Calculated properties

θ-Al2O3 (C2/m) by optB88-vdW (remark: doubtful: it includes the strain energy of another functional's geometry) => E_f -3.38 eV atom⁻¹ [experiment: Al2O3 (corundum (α), R-3c): formation enthalpy -399.09 kcal/mol (298 K)]
Au2P3 (C2/m), substitutional Te on the P site (TeP) (4-fold site), 16.7% Te-doped by PBEsol => cell parameter a 5.920 Å, length of lattice vector b 15.13 Å, unit cell dimension c 4.940 Å, average distance from the dopant site to its 4 nearest neighbors 2.755 Å, atomic volume change ΔΩ/Ω_0 9.244 %
In5AlAs6 (P1), Pb substituting for In (site 2 of 5), 1 in 20 by r²SCAN+rVV10 (remark: doubtful: it includes the strain energy of another functional's geometry) => substitution energy 1.40 eV
TaNbP2(11-20) (P-6m2), 8.3 Å thick film by r²SCAN (remark: doubtful) => near-Fermi-level density of states (DOS, window half-width ≈ 0.2 eV) 0.422 states/eV per atom
B1 lead sulphide(110), 4.2 Å thick film by PBE => electron affinity 2.89 eV [experiment: PbS (Fm-3m): electron affinity 4.6 eV (300 K)]
GeSc2SeTe3 (Imm2) by rev-vdW-DF2 (remark: doubtful: it includes the strain energy of another functional's geometry) => E_f -0.91 eV atom⁻¹
beta-germanium(IV) nitride(0001), 7.7 Å thick film by PBEsol+D3 => electron affinity 5.06 eV
alpha-Ti (P63/mmc), (0001) surface, 11.3 Å film by LDA => specific surface energy 2.21 J/m² [experiment: Ti (P63/mmc): mean surface energy 1.7 J/m²]